Simulation summary

W2OsB2 (space group Pnnm, No. 58), compare: mixture; DFT-LDA; volume in LDA 10.88 Å³ per atom; formation energy in LDA -0.298 eV per atom
BaLaO (space group P4/nmm), compare: mixture; DFT-LDA; volume in LDA 34.45 Å³ per atom; formation energy in LDA -1.969 eV per atom; largest moment on an atom in LDA 0.10 μB